{"compound": "InSn", "space_group": "I41/amd", "system": "(110) surface, 8.6 Å film", "method": "rVV10", "remark": "doubtful", "electronic density of states near the Fermi level (within about 0.2 eV) [states/eV per atom]": 0.516}
{"compound": "hafnium zirconium bismuth antimonide (HfZrBiSb)", "space_group": "P-3m1", "method": "BEEF-vdW", "electronic density of states near the Fermi level (within about 0.2 eV) [states/eV per atom]": 0.363}
{"compound": "Pt3Ni", "space_group": "Pmmm", "system": "(110) surface, 4.4 Å film", "method": "DFT (LDA)", "electronic density of states near the Fermi level (within about 0.2 eV) [states/eV per atom]": 2.048, "maximum local spin moment [μ_B]": 0.796}
{"compound": "Sr-Ga compound Sr2Ga3", "space_group": "Cmcm", "system": "(001) surface, film thickness 6.5 Å", "method": "DFT-PBEsol", "electronic density of states near the Fermi level (within about 0.2 eV) [states/eV per atom]": 0.891}
{"compound": "Nb-Pd compound NbPd2", "space_group": "I4/mmm", "system": "(110) surface, film thickness 9.4 Å", "method": "SCAN+rVV10", "electronic density of states near the Fermi level (within about 0.2 eV) [states/eV per atom]": 0.650}
{"compound": "Ta-Pd compound TaPd2", "space_group": "I4/mmm", "system": "(001) surface, film thickness 16.7 Å", "method": "DFT (LDA)", "electronic density of states near the Fermi level (within about 0.2 eV) [states/eV per atom]": 0.656}
{"compound": "Mg-Zn compound Mg5Zn", "space_group": "P-6m2", "system": "(11-20) surface, film thickness 6.3 Å", "method": "DFT-PBEsol", "electronic density of states near the Fermi level (within about 0.2 eV) [states/eV per atom]": 0.470}
{"compound": "Ni2MnGa", "space_group": "I4/mmm", "method": "PBEsol+SOC", "electronic density of states near the Fermi level (within about 0.2 eV) [states/eV per atom]": 0.476, "maximum local spin moment [μ_B]": 3.205, "maximum absolute local orbital moment [μ_B]": 0.030, "lab value": "Ni2MnGa (L2_1, Fm-3m): ordered moment = 2.74 μB (for Mn, extrapolated to 0 K, polarised neutron scattering)"}
{"compound": "V-Au compound VAu3", "space_group": "P6_3/mmc", "method": "PBEsol+SOC", "remark": "not the ground state", "electronic density of states near the Fermi level (within about 0.2 eV) [states/eV per atom]": 1.118, "maximum local spin moment [μ_B]": 2.145, "maximum absolute local orbital moment [μ_B]": 0.092}
{"compound": "hafnium indium nitride (Hf6In2N)", "space_group": "P-3m1", "system": "(0001) surface, film thickness 15.3 Å", "method": "DFT-r2SCAN", "electronic density of states near the Fermi level (within about 0.2 eV) [states/eV per atom]": 1.017}
{"compound": "Ti-Au-Zn compound TiAu2Zn2", "space_group": "Cmcm", "method": "DFT-PBEsol", "electronic density of states near the Fermi level (within about 0.2 eV) [states/eV per atom]": 0.399}
{"compound": "InGaBi2", "system": "(110) film, about 13 Å thick (on the ordered crystal's own axes), with P for the outermost Bi", "method": "DFT-r2SCAN", "remark": "doubtful", "electronic density of states near the Fermi level (within about 0.2 eV) [states/eV per atom]": 0.394}